{"formula": "N vacancy with added F near the interface of SiO2 on the polar faces of GaN", "case": "1.3 Å into the GaN from interface 1, the Ga face, (0001), of GaN against SiO2", "xc": "DFT-HSE06", "remark": "one site in one model; shallow levels aren't counted; its depth differs with its charge", "stable charge with the Fermi level at the VBM of GaN [e]": 2, "stable charge with the Fermi level at the CBM of GaN [e]": 0.00}